First-principles data

rock salt magnesium selenide (Fm-3m) (uniaxial [111] strain of -1.5%) was studied in r²SCAN (remark: without LO-TO splitting), where its highest Γ-point phonon frequency equals 189 cm^-1.
Within GW (G0W0 from PBEsol), MgHg2Pb2S5 (Imm2) is found to have a calculated band gap of 1.29 eV.
Within PET-OMat-S (machine-learned potential), HfZrMoN3 (P63mc) is found to have a GH of 115.6 GPa, a modulus of elasticity (Hill average) of 302.0 GPa, an elastic tensor component C11 of 416.0 GPa, an elastic tensor component C12 of 161.2 GPa, an elastic tensor component C13 of 193.1 GPa and an elastic tensor component C33 of 413.9 GPa.
Bi4Se2S (R-3m) (P = 1.5 GPa) was studied in HSE06+D3(BJ) (remark: without LO-TO splitting), where its highest Γ-point phonon frequency equals 230 cm^-1.
Sr2AuAl (R3m) was studied in r²SCAN+rVV10, where its formation energy from the elements equals -0.49 eV per atom.
In2Al2P3As (R3m) was studied in MS0, where its formation energy from the elements equals -0.47 eV per atom.
greenockite (cadmium sulfide) (uniaxial [0001] strain of -2%) was studied in WC, where its calculated lowest direct bandgap equals 1.027 eV. As measured, unstrained CdS (wurtzite, P63mc) has a band gap of 2.5 eV.
Within WC, NbTaCo (Imma) (at the lattice parameters of NbTaV) is found to have a magnetic moment per atom of 0.16 μ_B/atom.
Within SCAN+rVV10, VS2 (vanadium disulfide) (R3m) (under uniaxial strain of -3.6% in the [1-100] direction, other dimensions fixed) is found to have a D(E) averaged from about 0.2 eV below to about 0.2 eV above EF of 0.196 states/eV per atom, an average Fermi velocity of 1.743 10⁵ m/s, a spin polarization ratio near the Fermi energy of -62.96 % and a maximum site-projected spin moment of 0.962 μ_B.
SrLa2Se4 (Fd-3m) was studied in r²SCAN (remark: without LO-TO splitting), where its highest Γ-point phonon frequency equals 183 cm^-1.
Cu3NbSe2Te2 (Cmm2) was studied in PET-OMAD-S (machine-learned potential), where its bulk modulus K equals 37 GPa.
Within r²SCAN, Rb2CaCd2Te4 (C2/m) (on the lattice of Cs2CaCd2Te4) is found to have an average nearest-neighbor distance ⟨dNN⟩ of 3.095 Å and an average of the 10 shortest interatomic distances from the Rb site of 4.025 Å.